First-principles data

At the HSE06@PBE level, ordered Sn0.75Ge0.25O2 in Cmmm (uniaxially strained by -3% along [001]) shows a computed VBM–CBM gap of 2.58 eV.
According to DFT-PBE, zircon-type yttrium arsenate (uniaxially strained by -0.8% along [100]) has a computed VBM–CBM gap of 3.69 eV.
According to revTPSS, HfZr2TiSe8 in R3m (P = 6 GPa) has a computed VBM–CBM gap of 0.00 eV.
At the r2SCAN0 level, CLLC (Cs2LiLaCl6) in P4/mmm (ε_biax = -3% in the (001) plane, all other strains zero) shows a computed VBM–CBM gap of 5.91 eV.
According to LDA (VWN), cubic CsGeBr3 in Pm-3m has a computed VBM–CBM gap of 0.58 eV.
As measured, HfO2 (amorphous) has a band gap of 5.7 eV (electron energy loss spectroscopy). According to DFT (r2SCAN), HfO2 in P42/nmc has a computed VBM–CBM gap of 5.27 eV.
At the PBE0 level, Ag2TaNbO6 in R3 shows a computed VBM–CBM gap of 4.18 eV.
At the hybrid DFT (HSE06) level, Bi2TiWO8 in C2 shows a computed VBM–CBM gap of 3.04 eV.
According to RPBE, LiCa2LaTi4O12 in I4/mmm has a computed VBM–CBM gap of 2.10 eV.
According to DFT-PBEsol, MgLu2O4 in I4/mmm (on the lattice of MgSc2O4) has a computed VBM–CBM gap of 3.14 eV.
At the r2SCAN+D3(BJ) level, ordered In0.75Ga0.25Se in P3m1 shows a computed VBM–CBM gap of 0.67 eV.
At the DFT-PBEsol level, MgCd2PAs in P3m1 (+1.2% uniaxial strain along [11-20]) (remark: doubtful: the gap is so narrow that the bands may be crossed or inverted) shows a computed VBM–CBM gap of 0.03 eV.
According to r2SCAN+D4, Cd2ZnS3 in Imm2 (P = 1.5 GPa) has a computed VBM–CBM gap of 1.85 eV.
At the LAK level, rocksalt titanium monocarbide in Fm-3m (biaxial ε∥ = +1.5%, (001) plane) shows a computed VBM–CBM gap of 0.00 eV.
At the DFT-PBE level, In4P2AsSb in Pmm2 (under uniaxial strain of +2.25% in the [010] direction, other dimensions fixed) shows a computed VBM–CBM gap of 0.00 eV.
At the DFT-PBE level, PtPdVSi in Pmc21 shows a computed VBM–CBM gap of 0.00 eV.
At the PBE+D3 level, zinc pyroarsenate (Zn2As2O7) in C2/m (uniaxially strained by -1% along [010]) shows a computed VBM–CBM gap of 2.19 eV.
At the DFT-PBE level, Ga2AlAs3 in P3m1 (+1% uniaxial strain along [11-20]) shows a computed VBM–CBM gap of 0.63 eV.
In the lab, unstrained SnSe2 (P-3m1) shows a band gap of 1.02 eV. According to PBE+D3, 1T-SnSe2 in P-3m1 (+1% uniaxial strain along [11-20]) has a computed VBM–CBM gap of 0.30 eV.
According to DFT-PBE, GaAlAsSb in Pmm2 (remark: doubtful: the gap is so narrow that the bands may be crossed or inverted) has a computed VBM–CBM gap of 0.12 eV.
At the HSE06@PBE level, B2S2Te in I41md (P = 4.5 GPa) shows a computed VBM–CBM gap of 2.69 eV.
At the RPBE level, Pb2SbNbO6 in Amm2 (biaxial ε∥ = -1%, (010) plane) shows a computed VBM–CBM gap of 1.58 eV.
According to SCAN, Ba3Al3SiGe2 in R32 (ε_biax = +4.5% in the (0001) plane, all other strains zero) has a computed VBM–CBM gap of 0.00 eV.
At the DFT-PBEsol level, Cu2InGaO4 in C2/m (uniaxially strained by -1% along [001]) shows a computed VBM–CBM gap of 0.49 eV.
According to GLLB-SC, MgTiGeO5 in Amm2 (biaxial ε∥ = +1.5%, (100) plane) has a computed VBM–CBM gap of 4.71 eV.
According to PBE+D3(BJ), Cs3CuO in P63/mmc (uniaxially strained by -1% along [1-100]) has a computed VBM–CBM gap of 1.41 eV.
At the DFT-PBEsol level, an isolated sheet of lithium aluminum chloride (LiAlCl4) (using the LiGaCl4 cell parameters) shows a computed VBM–CBM gap of 4.48 eV.
According to DFT-PBE, ordered Sn0.25Si0.75O2 in P3m1 has a computed VBM–CBM gap of 3.26 eV.
At the DFT-PBEsol level, Cs3Rb2Br2I3 in I4/mmm shows a computed VBM–CBM gap of 3.67 eV.
At the DFT-PBEsol level, Ni5AuSn2 in Amm2 (using the Cu5AuSn2 cell parameters) shows a computed VBM–CBM gap of 0.00 eV.
According to GW (G0W0@PBEsol), Ga2AlPAs2 in Imm2 has a computed VBM–CBM gap of 1.92 eV.
As measured, Ru2Ge3 (P-4c2) has a band gap of 0.34 eV (tetragonal high-temperature phase, high-temperature phase, gap derived from resistivity, resistivity vs temperature). According to DFT-PBE, high-temperature Ru2Ge3 has a computed VBM–CBM gap of 0.33 eV.